Computed values

Pca2_1 HfO₂ (001) slab in vacuum (8 cation layers), polar axis c, with 1 × (F⁻ added on the positive face and O replaced by F on the negative face) per 26 Å² cell
functional: r²SCAN+rVV10
remark: not checked against measurements
spacing between cation layers 7 and 8 (counted from the polarization's positive face): 2.494 Å

Pca2_1 Hf₀.₅Zr₀.₅O₂ (011) slab in vacuum (8 cation layers), polar axis c, Hf and Zr in alternate planes, with 2 H2O taken up on each face per 37 Å² cell
functional: r²SCAN+rVV10
remark: not checked against measurements; it may have no barrier to the lower form; only metastable
spacing between cation layers 7 and 8 (counted from the polarization's positive face): 1.628 Å

a free-standing (111) film of 8 cation layers cut from polar orthorhombic (Pca21) ZrO2, polar axis c, with 4 H2O taken up on each face per 46 Å² cell
functional: r²SCAN+rVV10
remark: not checked against measurements
spacing between cation layers 7 and 8 (counted from the polarization's positive face): 2.970 Å